Calculated properties

| Compound | System | Theory | Distance from the Pd atom to its nearest neighbour, O (charge +4) [Å] | Distance from the Pd atom to its nearest neighbour, O (charge +2) [Å] | Distance from the Pd atom to its nearest neighbour, O (charge 0) [Å] |
|---|---|---|---|---|---|
| polar orthorhombic ZrO₂ | Pdᵢ center | r2SCAN meta-GGA | 1.96 | 1.96 | 2.14 |